CoRh3O8 (R-3m) by r²SCAN+rVV10 => lowest optical phonon at the zone centre (negative if imaginary) -114.5 cm⁻¹
ordered Zn0.5Mg0.5S (P4/mmm) by PET-OMAD-S (machine-learned potential) => volume 16.6 Å³/atom
LiAgIn2SeS3 (P1) by HSE12s => bulk modulus 45 GPa
PdTl2F6 (Fm-3m), -1.5% uniaxial strain parallel to [110] by HLE17 => calculated band gap 1.39 eV
Pt2InGa (P4/mmm) by HSE12s => density of states within about 0.2 eV of the Fermi level 0.308 states/eV per atom
CaTlSbI4Br2 (C2) by PBEsol (remark: without LO-TO splitting) => top optical phonon 194 cm-1
Cd2ZnO3 (Cc), external pressure of 2.5 GPa by r2SCAN (remark: without LO-TO splitting) => top optical phonon 536 cm-1
LiPS (P21/m) by r2SCAN => lattice constant b 3.654 Å, lattice constant c 6.798 Å, density 2.050 g/cm³, mean distance to the nearest neighbour 2.202 Å, β of the conventional cell 95.56 °